Simulation summary

- TMS-functionalized α-cristobalite SiO₂(101) with 2.4 O-TMS and 2.4 OH per nm², O atom (in O2; bonded to O, and to Si of the surface) of reacted O2 (turned into CH3O2 (with CH3 from the slab, on Si)), at a coverage of 0.61/nm²: r²SCAN on r²SCAN+rVV10 geometries (remark: one of several forms of this termination; other products may be lower; less sure, as electrons probably drifted into a level that the hole pulls down) Bader charge of O with the core hole (hole charge included) -0.45 e, Bader electrons gained by the adsorbate upon core-hole creation (overestimates the charge transfer) 0.39
- clean α-Al₂O₃(0001), surface O atom (bonded to 3 Al, and to Si of the adsorbate; 0.2 Å below the adsorbate-free surface's top heavy atom) beside reacted SiH2Cl2 (split into SiH2 (on O) and 2 × Cl (on Al)), at a coverage of 0.73/nm²: r²SCAN on r²SCAN+rVV10 geometries (remark: other products may be lower) ground-state QTAIM charge of O -1.67 e, Bader charge of O with the core hole (hole charge included) -0.97 e
- monoclinic HfO2 (P21/c), Ag on Hf's site, charge -3, atom: O with 2 Hf at 1.94 to 2.02 Å and 1 Ag at 2.25 Å, 2.3 Å from the defect: r²SCAN O Bader charge q (ground state) -1.23 e, shift in the QTAIM atomic charge of O from its value in the defect-free crystal 0.06 e